Calculated properties

| Formula | Case | Theory | Remark | Upper bound of the ALD temperature window, 50–400 °C scan [°C] |
|---|---|---|---|---|
| thermal ALD of TiSi2 on Si/Ti-terminated C54-TiSi2(131) (axes a < b < c) from TiBr4, then SiH3N(CH3)2 | doses: 10 Pa for 2 s then 100 Pa for 10 s, with 5 s purges | a mean-field microkinetic model on RPBE//rev-vdW-DF2 (worse than guessing on published processes) | this model missed its lab check; saturation is unsure, as dense layers rebuild the surface; near this end, etching may be this functional's error | 375 |
| Ru growth on Ru(10-11) by thermal ALD with EBBDRu followed by NH3 | doses: 10 Pa for 2 s then 100 Pa for 10 s, with 5 s purges, PhEt: ethylbenzene | a mean-field microkinetic model on RPBE//rev-vdW-DF2 (worse than guessing on published processes) | this model missed its lab check; the precursor already loosens a ligand as it lands; the model has no sink for the precursor's carbon, so any that stays limits growth; no sign that the precursor is stable | 400 |